formula & symmetry & case & functional & remark & result \\
\hline
Ta4Nb & I4/m & (001) surface, 9.8 Å film & HISS & - & electronic DOS in a window of about ±0.2 eV centered on the Fermi energy 0.651 states/eV per atom \\
PtAg₃ & #221 & (311) slab, slab thickness = 7.3 Å & PBEsol & - & electronic DOS in a window of about ±0.2 eV centered on the Fermi energy 0.343 states/eV per atom \\
NaRuPb₂O₆ & #14 & (001) slab, slab thickness = 8.1 Å & r2SCAN & doubtful: the cells may differ in a second way, such as a distortion that only some of them made, so their differences needn't come from the stated change & electronic DOS in a window of about ±0.2 eV centered on the Fermi energy 0.114 states/eV per atom; spin polarization near the Fermi level -40.70 %; maximum atom-resolved spin moment 0.718 Bohr magnetons \\
Sc₂FeCo₃ & - & slab cut parallel to the (101̄0) plane, slab thickness of about 8 Å, indexed in the ordered cell, Sc atoms nearest the surface replaced with Zr & r2SCAN & - & electronic DOS in a window of about ±0.2 eV centered on the Fermi energy 0.781 states/eV per atom; spin polarization near the Fermi level -23.80 %; maximum atom-resolved spin moment 2.706 Bohr magnetons \\
Co₅Pt₄ & - & slab cut parallel to the (110) plane, slab thickness ca. 11 Å, Miller indices {100} in the underlying cubic lattice, Fe substitution at the outermost Co positions & r2SCAN & - & electronic DOS in a window of about ±0.2 eV centered on the Fermi energy 0.756 states/eV per atom; spin polarization near the Fermi level -61.20 %; maximum atom-resolved spin moment 3.264 Bohr magnetons \\
Ti₈Ir₂Ga & #12 & (110) slab, slab thickness = 8.2 Å & r²SCAN+D3(BJ)+SOC & - & electronic DOS in a window of about ±0.2 eV centered on the Fermi energy 1.015 states/eV per atom \\
CoNi & #164 & (101̄1) slab, slab thickness = 4.1 Å & HSE06 & doubtful: the cells may be in different spin or electronic states, so their differences needn't come from the stated change & electronic DOS in a window of about ±0.2 eV centered on the Fermi energy 0.296 states/eV per atom; spin polarization near the Fermi level -21.86 %; maximum atom-resolved spin moment 2.192 Bohr magnetons \\
PtCu₂ & #141 & (001) slab, slab thickness = 16.7 Å & r²SCAN+SOC & - & electronic DOS in a window of about ±0.2 eV centered on the Fermi energy 0.501 states/eV per atom \\
SmSF & #129 & (100) slab, slab thickness = 7.7 Å & PBEsol & - & electronic DOS in a window of about ±0.2 eV centered on the Fermi energy 2.429 states/eV per atom; spin polarization near the Fermi level 99.86 %; maximum atom-resolved spin moment 5.166 Bohr magnetons \\
K₂AlF₆ & - & slab cut parallel to the (101̄0) plane, slab thickness of about 10 Å, indexed in the ordered cell, K atoms nearest the surface replaced with Na & WC & - & electronic DOS in a window of about ±0.2 eV centered on the Fermi energy 1.483 states/eV per atom \\
Ag₃Cu₇ & #47 & (110) slab, slab thickness = 6.1 Å & WC & doubtful & electronic DOS in a window of about ±0.2 eV centered on the Fermi energy 0.378 states/eV per atom \\
YPtNi & #189 & (101̄0) slab, slab thickness = 17.6 Å & r²SCAN+rVV10 & - & electronic DOS in a window of about ±0.2 eV centered on the Fermi energy 0.617 states/eV per atom \\
Fe₂CoPt₂Ni & #99 & (110) slab, slab thickness = 3.7 Å & HSE06 & - & electronic DOS in a window of about ±0.2 eV centered on the Fermi energy 0.204 states/eV per atom; spin polarization near the Fermi level -3.29 %; maximum atom-resolved spin moment 3.527 Bohr magnetons \\
ZrTi₄Co & #123 & (101) slab, slab thickness = 11.4 Å & r2SCAN & - & electronic DOS in a window of about ±0.2 eV centered on the Fermi energy 0.962 states/eV per atom; spin polarization near the Fermi level 0.72 %; maximum atom-resolved spin moment 1.194 Bohr magnetons \\
Y₂Cu₂Ga & #65 & (110) slab, slab thickness = 11.6 Å & r2SCAN & - & electronic DOS in a window of about ±0.2 eV centered on the Fermi energy 0.581 states/eV per atom \\
Rh₂ZnIn₅ & #84 & (001) slab, slab thickness = 10.7 Å & r²SCAN+rVV10 & - & electronic DOS in a window of about ±0.2 eV centered on the Fermi energy 0.444 states/eV per atom \\
LaRu₂Ge₂ & #139 & - & PBEsol & - & electronic DOS in a window of about ±0.2 eV centered on the Fermi energy 0.470 states/eV per atom \\
BaCaZn & - & slab cut parallel to the (100) plane, thickness ≈ 14 Å, indices referred to the ordered cell & PBEsol & - & electronic DOS in a window of about ±0.2 eV centered on the Fermi energy 1.004 states/eV per atom \\
Ca₂MgRh₃ & #194 & (101̄0) slab, slab thickness = 4.7 Å & r²SCAN+rVV10 & - & electronic DOS in a window of about ±0.2 eV centered on the Fermi energy 0.955 states/eV per atom \\
AuBi2Te & R-3m & - & SOGGA & doubtful: it relaxed to a cell whose proportions differ from the given one's by over 8% & electronic DOS in a window of about ±0.2 eV centered on the Fermi energy 0.496 states/eV per atom; ⟨v_F⟩ 11.30 10⁵ m/s \\
Ti4IrCu & - & (110) film, about 8 Å thick, with Ag for the outermost Cu & HSE06 & - & electronic DOS in a window of about ±0.2 eV centered on the Fermi energy 0.536 states/eV per atom; spin polarization near the Fermi level 2.65 %; maximum atom-resolved spin moment 1.315 Bohr magnetons \\
Mn3Fe & I4/mmm & (100) surface, 3.5 Å film & r2SCAN & - & electronic DOS in a window of about ±0.2 eV centered on the Fermi energy 0.782 states/eV per atom; spin polarization near the Fermi level -31.67 %; maximum atom-resolved spin moment 3.886 Bohr magnetons \\
La₂Rh₂Au & #127 & (100) slab, slab thickness = 11.1 Å & HSEsol+SOC & - & electronic DOS in a window of about ±0.2 eV centered on the Fermi energy 0.352 states/eV per atom \\
CrIrCo2 & Cmcm & (001) surface, 8.0 Å film & PBEsol & doubtful & electronic DOS in a window of about ±0.2 eV centered on the Fermi energy 1.100 states/eV per atom; spin polarization near the Fermi level -39.11 %; maximum atom-resolved spin moment 1.853 Bohr magnetons \\